Calculated properties

Q: What does DFT-PBEsol give for Si substituting for Ni at the metastable form of the coincidence interface of NiAl(110) with N-terminated wurtzite AlN(000-1) (one solute atom per 0.93 nm², matched at 8:11 surface cells, rotated by 12.4°, AlN strained by 3.7% and -2.7%) (remark: the same calculation in r2SCAN missed its lab check; an idealized interface, with no sites tried inside the AlN; the clean interface may be only metastable; the conductor would break within itself first; the fracture surfaces are metastable; includes a transfer of charge that parted faces wouldn't have)?
A: The solute-induced change in the work of separation per solute atom in the Rice-Wang model, solute on the AlN side after fracture (negative = embrittling) is -3.96 eV.

Task: estimate the r2SCAN on HSE06 geometries result for an iron atom occupying a gallium lattice site complexed with a calcium atom occupying a gallium lattice site in β-Ga2O3 (space group C2/m, No. 12) (charge +1, spin 3/2, on the Ga site with 6 O at a mean 2.00 Å and the Ga site with 6 O at a mean 2.00 Å, about C1 symmetry, nucleus: O with 1 Fe at 1.87 Å and 2 Ga at 1.89 to 1.93 Å, 1.87 Å from the atom with the most spin) (remark: the ground state is unsure).
Answer: oxygen-17 quadrupole coupling constant (QCC) 6.79 MHz and integrated spin magnetization in the atom's Voronoi volume 0.071 electrons

Q: What does DFT-PBEsol give for the band of the antisymmetric Si-O stretch of O bonded to two Si (one mode per cell) at the reacting site after the step O-H* + SiMe3(OEt) → O-SiMe2(OEt)* + CH4 on amorphous SiO2 surface model (OH coverage = 4.1 nm⁻²) (simulation cell of 1.5 nm²) (remark: such values missed their lab check in r2SCAN+rVV10; one small patch, and a learned potential made the glass; the product may have lower forms)?
A: The harmonic normal-mode frequency is 1087 cm-1.

Task: estimate the DFT-r2SCAN result for an N vacancy with added F near the interface of Si3N4 on the polar faces of GaN (5.1 Å into the amorphous Si3N4 from interface 1, the Ga face, (0001), of GaN against Si3N4) (remark: one site in one model; one charge is only metastable; the same calculation in HSE06 missed its lab check).
Answer: (+2/+1) charge transition level above the VBM of GaN 3.15 eV